ordered W0.5Mo0.5Se1.5Te0.5, sheet, εxx = +1.5%, other strain components zero, x ∥ shortest lattice vector by HSE06@PBE (remark: doubtful) => E_vac − E_CBM 3.56 eV
ordered Bi2Se0.5S2.5, sheet by rev-vdW-DF2 (remark: doubtful) => E_vac − E_CBM 5.49 eV